Formula  Symmetry  System  Method  Remark  b(⁹¹Zr) (axial hf coupling, A∥ = a + 2b) [MHz]
m-zirconium dioxide  -  Hf substitutional on Zr neighboring a Mg substitutional on Zr, charge -1, spin 1/2, about C1 symmetry, nucleus: Zr with 7 O at 2.03 to 2.25 Å, 2.2 Å from the atom with the most spin  HSE06  this charge is never the stable one; the isotropic part lacks core polarization  0.68
HZO  Pc, no. 7  Al substitutional on Hf neighboring a Ga substitutional on Hf, polar orthorhombic phase, Hf and Zr in alternate (001) planes, charge -1, spin 1/2, about C1 symmetry, nucleus: Zr with 7 O at 2.02 to 2.31 Å, 2.22 Å from the atom with the most spin  HSE06  this charge is never the stable one; the isotropic part lacks core polarization  -0.52